First-principles data

1. atom of chlorine bound to the silicon-terminated (110) face of Mo3Si already covered with 14.8 fluorine atoms per square nanometer, 1.35 nm² of surface per periodic cell: rev-vdW-DF2 (remark: the surface itself rearranges; the layer has a lower arrangement that the search missed; may include a further rebuilding of the surface) shortest interfacial Cl–Mo bond, adsorbate Cl to surface Mo 2.47 Å